Computed values

Compound & Symmetry & System & Functional & Remark & Result \\
\hline
RbKHfCl6 & #82 & - & HSE06 hybrid DFT & doubtful & hole effective mass (harmonic mean over directions) 2.495 m_0 \\
Mg5Zr3 & #139 & biaxial ε_∥ = -1.5%, (001) plane & DFT-LDA & - & average DOS within approximately ±0.2 eV of the Fermi level 0.998 states/eV per atom \\